Calculated properties

formula & system & theory & shortest Zn-Zn bond length in the cluster [Å] & shortest bond length to surface Ru [Å] & sum of the Bader charges of the cluster atoms [e] & sum of the Hirshfeld spin moments of the cluster atoms [μ_B] & cluster–support adhesion energy, E$_{adh}$ (gas-phase cluster fixed in the adsorbed geometry as reference, positive for binding) [eV] \\
\hline
6-atom Zn nucleus on a Ru(0001) substrate & most stable 3D or vertical isomer & r2SCAN+rVV10 & 2.47 & 2.54 & 0.76 & 0.0 & 10.62 \\